| Formula | Symmetry | System | Method | Result |
|---|---|---|---|---|
| NbWGeSi3 | P4mm | neutral W vacancy, 24-atom cell | HSE06 | N(E) within ~0.4 eV of EF 0.248 states/eV per atom |
| MgTiZn6 intermetallic | P4/mmm | - | HSE06 | N(E) within ~0.4 eV of EF 0.445 states/eV per atom |
| Ba2S | P4/nmm | P substituting for S, 1 in 8 | PBEsol | N(E) within ~0.4 eV of EF 0.810 states/eV per atom |
| CaCu2O3 | Pmmn | Cl substituting for O (4-fold site), 1 in 24 | LDA | N(E) within ~0.4 eV of EF 0.264 states/eV per atom |
| Si7C4Ge3 | P1 | N substituting for C (site 1 of 4), 1 in 8 | BEEF-vdW | N(E) within ~0.4 eV of EF 0.165 states/eV per atom |
| VW3S7Te | P3m1 | Ga substitutional on W (Ga_{W}) (site 1 of 3), 1/12 substitution | rVV10 | N(E) within ~0.4 eV of EF 0.300 states/eV per atom; spin polarisation near the Fermi level -12.49 %; total spin moment per cell 3.294 μ_B; largest local magnetic moment (spin contribution) 0.684 μ_B |
| Sc8AsPBi6 | Immm | - | r2SCAN | N(E) within ~0.4 eV of EF 0.213 states/eV per atom; mixing energy relative to Sc4AsBi3 and Sc4PBi3 in the Cmmm structure 0.497 meV per atom |
| niobium tungsten palladium silicide NbWPd2Si2 | P2_1/m | - | TM | N(E) within ~0.4 eV of EF 0.473 states/eV per atom |